First-principles data

Calculations on the indium aluminum nitride In2Al3N5 (R3m) ((0001) plane strained biaxially by +2%) with DFT (r2SCAN) yield an out-of-plane strain ε_⊥ for the (0001) orientation of -0.911 %. With DFT-PBEsol, we obtain for the radium cadmium antimonide RaCd2Sb2 (P-3m1) (remark: without LO-TO splitting) a highest-frequency Γ mode without LO–TO splitting of 136 1/cm.